Cs4AgAu3O4 (space group Fmm2) by PBEsol => incompressibility 26 GPa
CoNi4 (space group C2/m) by PET-OMat-S (machine-learned potential) => incompressibility 198 GPa
W3S4Se2 (space group Cm) by MACE-MPA-0+D3(BJ) (machine-learned potential) => incompressibility 61 GPa
FeCo4Pd (space group Cm) by EAM (force field) => incompressibility 170 GPa
Mg6P3BrCl2 (space group R32) by PBEsol => incompressibility 49 GPa
LaNiBP (space group P4/nmm) by MACE-MPA-0 (machine-learned potential) => incompressibility 100 GPa
ZnIn2Te3Se (space group Cm) by PET-OMat-S (machine-learned potential) => incompressibility 25 GPa
InGa3Al2P2As4 (space group Pm) by PET-MAD-S 1.6 (machine-learned potential) => incompressibility 67 GPa
Co3NiAl4 (space group Im-3m) by PBEsol => incompressibility 186 GPa
rocksalt tantalum carbide by PET-OMAD-S (machine-learned potential) => incompressibility 307 GPa; vs measured: bulk modulus = 330 GPa (298 K, isothermal)
CsRbNi2Cl6 (space group P-6m2) by MACE-MPA-0+D3(BJ) (machine-learned potential) => incompressibility 22 GPa
In4TeSSe2 (space group Cm) by PET-MAD-S 1.6+D3(BJ) (machine-learned potential) => incompressibility 28 GPa